Computed values

- C in Fd3̄m, ordered alloy with Ga substituting for 1 of 16 C atoms, C₁₅Ga (F4̄3m), uncharged cell: r²SCAN (remark: good to about 1 Å³) volume difference from the pure host crystal per gallium atom 12.1 Å³